crystal	symmetry	system	method	remark	energy of substitution [eV]
Sr5InGa5	P-6m2, hexagonal	La on the Sr site (La_{Sr}) (5-fold site), 1 in 15	HSE06	-	-0.71
CuSi2P3	Cc, monoclinic	As on the P site (As_{P}) (site 2 of 3), 1 in 18	r2SCAN+SOC	doubtful: it includes the strain energy of another functional's geometry	0.34
SrAl2S4	Cccm	Ge substituting for Al, 1 in 12	PET-OMat-S+D3(BJ) (machine-learned potential)	-	2.60
TiNiSi	P-62m	Ga substituting for Si (next to 3 Ni and 6 Ti), 1 in 9	HSE06	-	1.21
Y2RuFeSi2	P-4m2	Ga substituting for Si, 1 in 8	SevenNet-l3i5 (machine-learned potential)	-	0.91
Ca4AlSn3	C2/c	Sc substituting for Ca, 1 in 16	PBEsol	-	0.49
ordered In0.875Ga0.125As	I-4m2, tetragonal	P on the As site (P_{As}) (next to 4 In), 1 in 16	PET-MAD-S 1.6 (machine-learned potential)	-	-0.02
AgZn2GaSe4	Pm, monoclinic	Cd on the Ga site (Cd_{Ga}), 1 in 4	HSE06	-	0.52
Ga4NAs3	Amm2, orthorhombic	Zn on the Ga site (Zn_{Ga}) (next to 2 N), 1 in 16	r2SCAN	-	0.05
YbAu2	I4/mmm, tetragonal	Y on the Yb site (Y_{Yb}), 1 in 9	MACE-MPA-0 (machine-learned potential)	-	-0.05
In6PAs2Sb3	P1, triclinic	Sn on the In site (Sn_{In}) (site 5 of 6), 1 in 12	rVV10	doubtful: it includes the strain energy of another functional's geometry	0.28
Ruddlesden-Popper distrontium titanate	I4/mmm, tetragonal	Ru on the Ti site (Ru_{Ti}), 1 in 5	r2SCAN+rVV10	doubtful: it includes the strain energy of another functional's geometry	6.80